When a two-dimensional (2D) nanosheet of VSnSe₃S is calculated with DFT-PBEsol, the E_vac − E_F is 5.41 eV.
We ran DFT (LDA) on a two-dimensional (2D) nanosheet of ordered NbSe₁.₅Te₀.₅ (remark: doubtful) and found that its E_vac − E_F is 5.66 eV.
When a two-dimensional (2D) nanosheet of GaSbTe₃ is calculated with DFT (LDA), the E_vac − E_F is 5.14 eV.
When a two-dimensional (2D) nanosheet of GaInSe₃ is calculated with DFT (LDA), the E_vac − E_F is 6.05 eV.
When a two-dimensional (2D) nanosheet of Nb₂CS₂ (uniaxial ε = +1% along the shortest lattice translation) is calculated with DFT-r2SCAN, the E_vac − E_F is 5.71 eV.
When a two-dimensional (2D) nanosheet of VNI is calculated with DFT-PBEsol, the E_vac − E_F is 4.16 eV.
We ran DFT (LDA) on a sheet of CoNbS4 (+1.5% uniaxial strain along a shortest lattice vector) and found that its E_vac − E_F is 5.40 eV.
We ran WC on a two-dimensional (2D) nanosheet of WSSe (remark: doubtful) and found that its E_vac − E_F is 4.82 eV.
We ran r²SCAN+SOC on a two-dimensional (2D) nanosheet of VWS₂Se₂ (uniaxial strain ε_yy = +4%, y in-plane and ⊥ shortest lattice vector) (remark: doubtful) and found that its E_vac − E_F is 5.88 eV.
We ran DFT-PBEsol on a two-dimensional (2D) nanosheet of iron monoselenide (FeSe) (+1.5% in-plane biaxial strain) (remark: doubtful) and found that its E_vac − E_F is 4.45 eV.
When a two-dimensional (2D) nanosheet of NiPS₄ is calculated with DFT (LDA), the E_vac − E_F is 5.30 eV.
We ran DFT-PBEsol on a sheet of Li2Ga2S3Te (on the lattice of In2Ga2S3Te) (remark: doubtful) and found that its E_vac − E_F is 4.61 eV.
When a two-dimensional (2D) nanosheet of TaPtS₄ is calculated with RPBE+SOC, the E_vac − E_F is 5.06 eV.
We ran DFT-PBE on a sheet of V3GeSe8 (+2.4% biaxial strain in its plane) and found that its E_vac − E_F is 5.38 eV.
When a two-dimensional (2D) nanosheet of NbAsBr is calculated with DFT-PBEsol (remark: doubtful), the E_vac − E_F is 4.06 eV.
When a two-dimensional (2D) nanosheet of titanium(IV) selenide (TiSe₂) (-2% in-plane biaxial strain) is calculated with DFT-PBEsol, the E_vac − E_F is 5.30 eV.
When a sheet of TiTe2 is calculated with DFT-r2SCAN, the E_vac − E_F is 4.94 eV.
We ran DFT-PBEsol on a two-dimensional (2D) nanosheet of titanium disulphide (TiS₂) and found that its E_vac − E_F is 5.75 eV.
When a two-dimensional (2D) nanosheet of yttrium monohydride (YH) is calculated with DFT-r2SCAN, the E_vac − E_F is 3.84 eV.
When a two-dimensional (2D) nanosheet of NaGaSSe is calculated with DFT-r2SCAN (remark: doubtful), the E_vac − E_F is 5.21 eV.
We ran DFT-PBEsol on a two-dimensional (2D) nanosheet of NbSSe (remark: doubtful) and found that its E_vac − E_F is 5.88 eV.
When a two-dimensional (2D) nanosheet of CoCrS₂Br₂ is calculated with DFT-PBE (remark: doubtful), the E_vac − E_F is 5.72 eV.
We ran DFT-PBEsol on a sheet of TaWSe4 and found that its E_vac − E_F is 5.35 eV.
When a two-dimensional (2D) nanosheet of GeSc₂S₂Te₂ (+2% in-plane biaxial strain) is calculated with DFT (LDA) (remark: doubtful), the E_vac − E_F is 5.53 eV.
We ran DFT-PBEsol on a two-dimensional (2D) nanosheet of tantalum(IV) selenide (TaSe₂) and found that its E_vac − E_F is 4.68 eV.
We ran DFT-r2SCAN on a sheet of TaSnSe4 and found that its E_vac − E_F is 5.43 eV.
We ran DFT-PBE on a two-dimensional (2D) nanosheet of VZrS₂Se₂ and found that its E_vac − E_F is 5.61 eV.
When a two-dimensional (2D) nanosheet of ZrSeTe is calculated with DFT-PBE, the E_vac − E_F is 4.86 eV.
When a two-dimensional (2D) nanosheet of TiSnSe₄ is calculated with DFT-PBEsol, the E_vac − E_F is 5.77 eV.
When a sheet of TiSeTe (on the lattice of MoSeTe) is calculated with DFT-PBE (remark: doubtful), the E_vac − E_F is 4.68 eV.
When a two-dimensional (2D) nanosheet of Ge₂PbC₃ (+1.2% in-plane biaxial strain) is calculated with RPBE (remark: doubtful), the E_vac − E_F is 4.00 eV.
We ran DFT (LDA) on a two-dimensional (2D) nanosheet of CoC₂N₂S₂ and found that its E_vac − E_F is 4.65 eV.